According to SCAN, ZrNiP [P63/mmc] has a DOS near EF (about ±0.2 eV) of 0.497 states/eV per atom.

According to DFT-LDA, Pd3AuInSn [P3m1] has a DOS near EF (about ±0.2 eV) of 0.417 states/eV per atom.

According to r2SCAN meta-GGA, BaLu2As2 [I4/mmm] has a DOS near EF (about ±0.2 eV) of 0.811 states/eV per atom, an orientationally averaged unscreened plasma frequency of 3.078 eV, a Drude ħω_p (ab-plane component) of 2.975 eV, a Drude plasma frequency for light polarized along c of 3.274 eV, a ρ × λ (directional average) of 19.68 10⁻¹⁶ Ω m² and an ab-plane ρ × λ of 18.49 10⁻¹⁶ Ω m².

At the r²SCAN+rVV10 level, Nb6InSn [Pm-3] (uniaxial strain ε = -2% along [001]) shows a DOS near EF (about ±0.2 eV) of 1.325 states/eV per atom and a σ (uniaxial, tension positive) of -3.421 GPa.

At the r²SCAN+rVV10 level, Ba3CoO6 [C2/m] shows a DOS near EF (about ±0.2 eV) of 0.406 states/eV per atom, a spin polarization near the Fermi level of -99.89 % and a largest on-site spin moment of 1.823 μ_B.

According to SCAN+rVV10, LaN [P63/mmc] (using the YN cell parameters) has a DOS near EF (about ±0.2 eV) of 0.208 states/eV per atom and an average Fermi velocity of 3.620 10⁵ m/s.

At the vdW-DF3-opt2 level, full-Heusler TiPd2Sn shows a DOS near EF (about ±0.2 eV) of 0.613 states/eV per atom and an average Fermi velocity of 3.479 10⁵ m/s.

At the r2SCAN meta-GGA level, RhRu3 [P63/mmc] (remark: doubtful) shows a DOS near EF (about ±0.2 eV) of 0.919 states/eV per atom.

At the r²SCAN+rVV10 level, CoBi2O6 [P-31m] shows a DOS near EF (about ±0.2 eV) of 0.267 states/eV per atom, a spin polarization near the Fermi level of -93.60 % and a largest on-site spin moment of 2.702 μ_B.

At the HSE06 hybrid DFT level, ZrAuGe2 [P4/mmm] (remark: doubtful: the k-mesh, or the interpolation on it, may be too coarse) shows a DOS near EF (about ±0.2 eV) of 0.298 states/eV per atom.

At the HSE06 hybrid DFT level, WAu3 [P4/nmm] shows a DOS near EF (about ±0.2 eV) of 0.424 states/eV per atom.

According to rev-vdW-DF2, LaGe2 [R-3m] has a DOS near EF (about ±0.2 eV) of 0.595 states/eV per atom and an average Fermi velocity of 4.609 10⁵ m/s.

According to HSE12s, Zr2B [R3m] has a DOS near EF (about ±0.2 eV) of 0.483 states/eV per atom.

At the SCAN level, Sc2RuIn [P4/mmm] (P = 1.5 GPa) shows a DOS near EF (about ±0.2 eV) of 0.329 states/eV per atom and an average Fermi velocity of 5.919 10⁵ m/s.

At the WC level, Sr2Au3Ge [R-3m] shows a DOS near EF (about ±0.2 eV) of 0.411 states/eV per atom.

According to MS1, Sc2Rh4Cu2B [I4/mmm] has a DOS near EF (about ±0.2 eV) of 0.296 states/eV per atom.

According to vdW-DF2, Sc2S [P4/nmm] has a DOS near EF (about ±0.2 eV) of 0.858 states/eV per atom.

At the HSE06 hybrid DFT level, TiAgGa [P4/nmm] shows a DOS near EF (about ±0.2 eV) of 0.507 states/eV per atom.

At the DFT (PBEsol) level, CdSnS2 [P4/mmm] (using the CdPbS2 cell parameters) shows a DOS near EF (about ±0.2 eV) of 0.190 states/eV per atom and an average Fermi velocity of 6.577 10⁵ m/s.

According to DFT-LDA, Ni4AuIn3 [P4/mmm] has a DOS near EF (about ±0.2 eV) of 0.531 states/eV per atom.

At the r2SCAN meta-GGA level, AlSb [P63/mmc] shows a DOS near EF (about ±0.2 eV) of 0.322 states/eV per atom and an average Fermi velocity of 8.228 10⁵ m/s.

According to MS-PBEl, CaRu3B2 [P6/mmm] has a DOS near EF (about ±0.2 eV) of 0.992 states/eV per atom.

According to HSE06 hybrid DFT, RbF2 [I4/mmm] (uniaxial strain ε = +3% along [100]) has a DOS near EF (about ±0.2 eV) of 1.251 states/eV per atom and an average Fermi velocity of 1.420 10⁵ m/s.

According to r²SCAN+SOC, SrPt2Zn3 [P6/mmm] has a DOS near EF (about ±0.2 eV) of 0.338 states/eV per atom.

At the DFT (PBEsol) level, Ti5Ir [Cmmm] shows a DOS near EF (about ±0.2 eV) of 1.654 states/eV per atom, a Voigt–Reuss–Hill shear modulus of 50.97 GPa, a Young's modulus E in the Hill approximation of 137.6 GPa, a Hill-averaged Poisson ratio of 0.350, an isotropic aggregate VP of 5.352 km/s and a shear sound speed (polycrystalline) of 2.574 km/s.

According to GAM, WMoGe4 [C2/m] has a DOS near EF (about ±0.2 eV) of 0.233 states/eV per atom.

According to r2SCAN meta-GGA, IrCu3Al2 [Cmmm] has a DOS near EF (about ±0.2 eV) of 0.418 states/eV per atom.

According to r2SCAN meta-GGA, L12 PtPd3 [Pm-3m] (-3% biaxial strain in the (001) plane, other dimensions held) has a DOS near EF (about ±0.2 eV) of 1.639 states/eV per atom, a strain energy per atom of 40.57 meV atom⁻¹ and a mean in-plane normal stress in the tension-positive convention of -15.98 GPa.

At the r²SCAN+rVV10+SOC level, Mo2SSe2Te [P3m1] (using the Sn2SSe2Te cell parameters) shows a DOS near EF (about ±0.2 eV) of 0.541 states/eV per atom, a largest on-site spin moment of 2.048 μ_B and a largest orbital moment magnitude on any atom of 0.062 μ_B.

According to r²SCAN+D3(BJ), Mg2ZnSi [Amm2] has a DOS near EF (about ±0.2 eV) of 0.261 states/eV per atom, an average Fermi velocity of 9.180 10⁵ m/s, an orientationally averaged unscreened plasma frequency of 5.834 eV and a ρ × λ (directional average) of 14.71 10⁻¹⁶ Ω m².

At the LDA (VWN) level, Zr3PdZn2 [P4/mmm] shows a DOS near EF (about ±0.2 eV) of 0.799 states/eV per atom.

According to DFT (PBEsol), Al3BN2P2 [P3m1] has a DOS near EF (about ±0.2 eV) of 0.075 states/eV per atom, a Voigt–Reuss–Hill shear modulus of 72.67 GPa, a Young's modulus E in the Hill approximation of 185.6 GPa, an elastic constant C11 of 241.4 GPa, an elastic constant C12 of 78.51 GPa and an elastic constant C13 of 74.97 GPa.